Crystal & Symmetry & Case & Functional & Theoretical largest gap near E$_F$ [eV] & Theoretical energy separation between the highest filled and lowest empty states [eV] \\
\hline
In2Ga3PAs4 & Cm & Cd substituting for In (next to 3 As and 1 P), 1 in 6 & r²SCAN & 0.558 & 0.000 \\